elemental ruthenium [P6₃/mmc, no. 194], Re substituting for Ru at an ⟨a⟩-type edge dislocation on the prismatic plane, Burgers vector 1/3⟨11-20⟩, line along [0001], glide plane (1-100), one defect per 8.5 Å of line / PBEsol / distance between Re and its closest neighboring atom in the bulk 2.63 Å / Löwdin atomic charge on Re (bulk) 0.23 e
metallic rhodium [Fm3̄m, no. 225], Re_Rh at the 60° 1/2⟨110⟩ dislocation, Burgers vector 1/2⟨110⟩, line along ⟨110⟩, glide plane (111), one defect per 8.0 Å of line / PBEsol / distance between Re and its closest neighboring atom in the bulk 2.64 Å / Löwdin atomic charge on Re (bulk) 0.28 e